Computed values

[PBEsol] Cd1 Hg5 S2 Se4 [P1]: excess enthalpy over a mechanical mixture of Cc Cd3SSe2 and Cc Hg3SSe2 = 0.097 meV atom⁻¹